the reaction Mo(CH2CHCH2)Cp(CO)2* → Mo(CH2CHCH)Cp(CO)2* + H* on Mo(110) precovered with 1.7 CH2CHCH2 per nm² (periodic surface cell of 1.75 square nanometres) was studied in optB88-vdW//rev-vdW-DF2 (remark: the same calculation in rev-vdW-DF2 missed its lab check on clean surfaces' barriers), where its saddle-point energy with respect to the gaseous reactant equals -4.02 eV and its ΔE_TS relative to the clean surface (gas-phase reference for both) equals 0.08 eV.
the elementary step cyclo[C(CH2CH3)CH2CH2CH2CH]* → cyclo[C(CH2CH3)CH2CH2CHCH]* + H* on the Rh(111) surface was studied in RPBE//rev-vdW-DF2, where its saddle-point energy with respect to the gaseous reactant equals 0.86 eV.
dissociation of adsorbed HCN into CN* and H* on Si-terminated t-MoSi2(112) (tetragonal) was studied in r2SCAN+rVV10//rev-vdW-DF2 (remark: the same calculation in rev-vdW-DF2 missed its lab check), where its saddle-point energy with respect to the gaseous reactant equals -0.48 eV.
the fragmentation of adsorbed TiI4 into adsorbed TiI3 and one iodine adatom on the Si-terminated (111) face of C54 TiSi2 precovered with titanium at an areal density of 17.6 atoms/nm² (periodic surface cell of 1.36 square nanometres) was studied in r2SCAN+rVV10//rev-vdW-DF2 (remark: the same calculation in rev-vdW-DF2 missed its lab check on clean surfaces' barriers), where its saddle-point energy with respect to the gaseous reactant equals -6.56 eV.